{"formula": "MgAl3", "sg": "Fmmm, No. 69", "xc": "r2SCAN+rVV10+SOC", "electronic density of states near the Fermi level (within about 0.4 eV) [states/eV per atom]": 0.361}